{"formula": "VSSe", "sg": "Cm", "xc": "r2SCAN+D3(BJ)", "lattice parameter a [Å]": 12.51, "lattice parameter b [Å]": 3.248, "c-axis lattice parameter [Å]": 5.613, "calculated density [g/cc]": 4.754, "mean nearest-neighbour distance [Å]": 2.395, "angle β between the conventional lattice vectors a and c [deg]": 96.95}
{"formula": "ScInCS", "sg": "P2/m", "case": "+1.5% uniaxial strain along [001], other dimensions held", "xc": "PET-MAD-S 1.6 (machine-learned potential)", "energy relative to the unstrained structure [meV/atom]": 2.469, "stress along the uniaxial loading direction (positive for tension) [GPa]": 3.236}